{"compound": "gaseous GeCl(NH2)2", "system": "name: diamidochlorogermanium", "method": "binary-encounter-Bethe (BEB) theory on Hartree-Fock orbitals with an ωB97M-V threshold", "remark": "not checked against measurements", "total electron ionization cross section at 10 eV [Å²]": 0.194, "total electron ionization cross section at 12 eV [Å²]": 0.513, "total electron ionization cross section at 15 eV [Å²]": 1.80, "total electron ionization cross section at 20 eV [Å²]": 4.28, "total electron ionization cross section at 30 eV [Å²]": 7.83, "total electron ionization cross section at 50 eV [Å²]": 10.7}
{"compound": "gaseous AlCl2(NEt2)", "system": "name: dichloro(diethylamido)aluminium", "method": "binary-encounter-Bethe (BEB) theory on Hartree-Fock orbitals with an ωB97M-V threshold", "remark": "not checked against measurements", "total electron ionization cross section at 10 eV [Å²]": 0.217, "total electron ionization cross section at 12 eV [Å²]": 0.538, "total electron ionization cross section at 15 eV [Å²]": 2.20, "total electron ionization cross section at 20 eV [Å²]": 7.02, "total electron ionization cross section at 30 eV [Å²]": 14.0, "total electron ionization cross section at 50 eV [Å²]": 19.8}
{"compound": "gaseous CuCl(PH3)", "system": "name: chloro(phosphine)copper", "method": "binary-encounter-Bethe (BEB) theory on Hartree-Fock orbitals with an ωB97M-V threshold", "remark": "not checked against measurements; Hartree-Fock's electronic state may differ from DFT's", "total electron ionization cross section at 10 eV [Å²]": 0.180, "total electron ionization cross section at 12 eV [Å²]": 0.860, "total electron ionization cross section at 15 eV [Å²]": 2.02, "total electron ionization cross section at 20 eV [Å²]": 4.11, "total electron ionization cross section at 30 eV [Å²]": 7.07, "total electron ionization cross section at 50 eV [Å²]": 9.70}
{"compound": "gaseous SMe", "system": "name: methanethiyl radical", "method": "binary-encounter-Bethe (BEB) theory on Hartree-Fock orbitals with an ωB97M-V threshold", "remark": "not checked against measurements", "total electron ionization cross section at 10 eV [Å²]": 0.0790, "total electron ionization cross section at 12 eV [Å²]": 0.478, "total electron ionization cross section at 15 eV [Å²]": 1.27, "total electron ionization cross section at 20 eV [Å²]": 2.76, "total electron ionization cross section at 30 eV [Å²]": 4.83, "total electron ionization cross section at 50 eV [Å²]": 6.39}
{"compound": "gaseous Se(OH)(OMe)", "system": "name: hydroxo(methoxo)selenium", "method": "binary-encounter-Bethe (BEB) theory on Hartree-Fock orbitals with an ωB97M-V threshold", "remark": "not checked against measurements", "total electron ionization cross section at 10 eV [Å²]": 0.221, "total electron ionization cross section at 12 eV [Å²]": 0.632, "total electron ionization cross section at 15 eV [Å²]": 1.43, "total electron ionization cross section at 20 eV [Å²]": 3.25, "total electron ionization cross section at 30 eV [Å²]": 6.22, "total electron ionization cross section at 50 eV [Å²]": 8.86}
{"compound": "gaseous Fe(PF3)3", "system": "name: tris(trifluorophosphine)iron", "method": "binary-encounter-Bethe (BEB) theory on Hartree-Fock orbitals with an ωB97M-V threshold", "remark": "not checked against measurements; Hartree-Fock's electronic state may differ from DFT's", "total electron ionization cross section at 10 eV [Å²]": 0.174, "total electron ionization cross section at 12 eV [Å²]": 0.481, "total electron ionization cross section at 15 eV [Å²]": 1.06, "total electron ionization cross section at 20 eV [Å²]": 2.36, "total electron ionization cross section at 30 eV [Å²]": 7.32, "total electron ionization cross section at 50 eV [Å²]": 13.3}
{"compound": "gaseous AlH2(NEtMe)", "system": "name: (ethylmethylamido)dihydridoaluminium", "method": "binary-encounter-Bethe (BEB) theory on Hartree-Fock orbitals with an ωB97M-V threshold", "remark": "not checked against measurements", "total electron ionization cross section at 10 eV [Å²]": 0.274, "total electron ionization cross section at 12 eV [Å²]": 0.690, "total electron ionization cross section at 15 eV [Å²]": 2.04, "total electron ionization cross section at 20 eV [Å²]": 5.27, "total electron ionization cross section at 30 eV [Å²]": 9.88, "total electron ionization cross section at 50 eV [Å²]": 13.5}
{"compound": "gaseous MgHEt", "system": "name: ethylhydridomagnesium", "method": "binary-encounter-Bethe (BEB) theory on Hartree-Fock orbitals with an ωB97M-V threshold", "remark": "not checked against measurements", "total electron ionization cross section at 10 eV [Å²]": 0.309, "total electron ionization cross section at 12 eV [Å²]": 0.927, "total electron ionization cross section at 15 eV [Å²]": 2.28, "total electron ionization cross section at 20 eV [Å²]": 4.65, "total electron ionization cross section at 30 eV [Å²]": 7.52, "total electron ionization cross section at 50 eV [Å²]": 9.40}